compound & symmetry & system & theory & remark & result \\
\hline
yttrium orthoscandate & Imma & at 10 GPa & GGA-PBEsol & without LO-TO splitting & highest optical phonon frequency at Γ 752 cm-1 \\
MgZrZn & P4/nmm & +3.6% biaxial strain in the (001) plane & HSE & without LO-TO splitting & highest optical phonon frequency at Γ 253 cm-1 \\
Ga3AlP2As2 & Pmm2 & at 1 GPa & HSE & - & calculated direct gap Eg,dir 2.070 eV \\
Fe5Ga & Cmmm & +1.6% biaxial strain in the (001) plane, other dimensions held & r²SCAN & without LO-TO splitting & highest optical phonon frequency at Γ 284 cm-1 \\
TaAgCu2 & Fm-3m & - & HSE & - & DOS near EF (about ±0.2 eV) 0.276 states/eV per atom; mean Fermi speed 5.544 10⁵ m/s \\
Ti5WIn2 & I4/mmm & - & GGA-PBEsol & - & lowest zone-center optical phonon frequency (negative if imaginary) 89.24 cm-1; phonon-induced electrical resistivity parallel to the basal plane at room temperature 61.20 μΩ·cm; ρph(300 K) along c 121.2 μΩ·cm; electron-phonon mass enhancement parameter λ 0.708; electron mean free path at room temperature 1.792 nm \\
TiVC & P4/nmm & - & GGA-PBEsol & - & formation energy -0.60 eV per atom \\
Sc₂GaP & Cmcm & +0.5% biaxial strain in the (001) plane & optPBE-vdW & - & volume 19.8 Å^3/atom \\
ordered Cs₀.₅Na₀.₅InO & Cm & - & r²SCAN & - & density 4.562 g/cm3; mean nearest-neighbour distance 2.369 angstrom; lattice parameter along the a axis 12.28 angstrom; lattice parameter b 3.456 angstrom; c-axis lattice parameter 7.340 angstrom; conventional-cell β 102.6 degrees \\
ordered Mg₀.₇₅Zn₀.₂₅O & C2/m & - & r²SCAN & - & directionally averaged lattice thermal conductivity κL at room temperature 15.38 W/(m·K); average κL at room temperature (isotopically pure) 16.04 W/(m·K) \\
BaSrCrTaO₆ & F4̄3m & at 6 GPa & AM05 & not the ground state & calculated bandgap 0.62 eV \\
PdGa₂F₆ & Fm3̄m & - & DFT-LDA & - & electron band mass 1.09 m0 \\
Rb₂PbCd₂Se₄ & C2/m & - & GGA-PBEsol & - & static relative permittivity 20.4 \\
CsRbZnTe & F4̄3m & - & GGA-PBEsol & - & C44 10.74 GPa; Poisson's ratio from the Hill-averaged bulk and shear moduli 0.286; longitudinal acoustic velocity (polycrystalline average) 2.326 km/s; S-wave velocity of the polycrystalline material 1.273 km/s; Debye temperature from elastic constants 123.8 K \\
NiCu & R-3m & - & TM & - & DOS near EF (about ±0.2 eV) 1.029 states/eV per atom; mean Fermi speed 2.941 10⁵ m/s; DOS spin polarization near EF -62.43 %; largest on-site spin moment 0.460 Bohr magnetons \\
LiFeSn₂O₆ & R3 & - & GGA-PBEsol & not the ground state & formation energy -1.61 eV per atom \\